Computed values

Crystal & Space group & System & experiment & Functional & Remark & Result \\
\hline
Au2In & P63/mmc & - & - & optB86b-vdW & - & average volume per atom 19.1 Å³ per atom \\
InGaPSb & P3m1 & - & - & PET-OMat-S (machine-learned potential) & - & formation energy from the elements -0.07 eV per atom \\
ordered InTe$_{0.5}$Se$_{0.5}$ & R3m & - & - & PBE+D3(BJ) & - & unit cell dimension a 4.174 Å; unit cell dimension c 25.37 Å; ρ 5.678 g/cm3; nearest-neighbor distance averaged over all atoms 2.747 Å \\
Ti4MoC5 & R-3m & +1% uniaxial strain along [0001] & - & GFN1-xTB (tight binding) & - & average volume per atom 10.0 Å³ per atom \\
Mo$_2$TiNbN$_4$ & Pmmm & with the lattice vectors of Hf$_2$TiNbN$_4$ & - & PBEsol & - & calculated energy gap 0.00 eV \\
BiPO$_4$ & Cmcm & - & - & r2SCAN & - & electron band mass 0.57 m0 \\
Sb$_4$S$_3$SeTe$_2$ & - & two-dimensional structure, uniaxial strain ε$_{xx}$ = +2%, x ∥ shortest lattice vector & - & PBEsol & without LO-TO splitting & highest-frequency Γ mode without LO–TO splitting 249 cm⁻¹ \\
CuZnO$_2$ & P4/nmm & - & - & PBEsol & - & ρ 5.311 g/cm3; nearest-neighbor distance averaged over all atoms 1.961 Å; unit cell dimension a 3.865 Å; unit cell dimension c 6.739 Å; average Cu-site bond length (4 nearest neighbors) 1.943 Å \\
Ga$_3$Te$_4$ & Fd$\bar{3}$m & - & - & LDA & - & formation energy from the elements -0.16 eV per atom \\
AgSbSe$_2$ & R$\bar{3}$m & with the lattice vectors of AgAsSe$_2$ & unstrained AgSbSe2 (rocksalt (B1), Fm-3m): band gap = 0.6 eV & MS2 & - & calculated energy gap 0.00 eV \\
willemite-II Si$_3$N$_4$ & - & (111)-plane biaxial strain: -0.5% & unstrained Si3N4 (amorphous): band gap = 5.0 eV (approximate value) & HSE06@PBE & - & calculated energy gap 5.51 eV \\
Ga$_4$Al$_3$P$_7$ & R3m & ordered, space group R3m, 43% unlike pairs & - & LAK & doubtful: it includes the strain energy of another functional's geometry & E − E(R3m order, 29% unlike pairs) 0.379 meV/atom \\
ZrGeO$_4$ & P$\bar{4}$m2 & - & - & MACE-MPA-0 (machine-learned potential) & - & lowest Γ-point phonon frequency excluding acoustic modes (imaginary reported as negative) -69.00 cm⁻¹ \\
AlB2-type ThNi$_2$ & - & with the lattice vectors of ThCu$_2$ & - & r2SCAN & - & magnetization M 0.00 μB per atom \\
PtCu & P4/mmm & at 9 GPa & - & PBEsol & - & dilatation ΔV/V -3.600 % \\
KGaSe$_2$ & I$\bar{4}$2d & - & - & r2SCAN & - & hole effective mass (harmonic mean over directions) 0.595 m0 \\